Calculated properties

DFT-r2SCAN predicts that a (100)-oriented surface of cubic Co1 Fe1 Mn2 in F-43m has a surface energy per unit area of 2.0 J m-2.
DFT-r2SCAN predicts that monoclinic C2 Hf8 N3 in C2/m has a bulk modulus B0 of 201 GPa.
LDA against the same mixture relaxed again predicts that tetragonal Ca1 Cu6 Ge2 in P4/mmm (compare: mixture) has a LDA energy relative to the mixture of competing phases of 52 meV per atom.
DFT-HSE06 gives rhombohedral In6 Mo1 O12 in R-3 a net spin moment of 0.0 μB per atom.
r²SCAN, against HSE06's band edges gives N on S's site in Al4C2SeS in I-4 a defect acceptor level above the valence band edge of 0.45 eV and an energy separation between the deepest defect level and the nearest band edge of 0.45 eV.
r²SCANh predicts that Sr12HgCo5Si12O42 in P1 has an atomic volume of 14 Å^3/atom.
DFT-r2SCAN predicts that tetragonal Ce1 Co1 In5 in P4/mmm has an enthalpy of formation of -0.3 eV atom⁻¹.
DFT-HSE06 predicts that rhombohedral Cu1 Fe1 O3 in R-3 has a net spin moment of 0.6 μB per atom.
DFT-r2SCAN predicts that a (20-21)-oriented surface of hexagonal Al9 Co2 Na1 in P6/mmm (NM calculation) has a work function φ of 4.2 eV.
DFT-r2SCAN predicts that a (110)-oriented surface of cubic Al1 Cu1 Er2 in Fm-3m has a r2SCAN E_ads(NH3, molecular) of -1.02 eV.
DFT-r2SCAN gives a (0001)-oriented surface of rhombohedral Bi1 Hg1 O3 in R-3c a surface energy per unit area of 0.2 J m-2.
the study of adsorption in HSE06 (starting from r²SCAN's structures) predicts that the (10-1) surface of BeHf6N4 in C2/m has a ΔE_O* (HSE06) of -2.615 eV.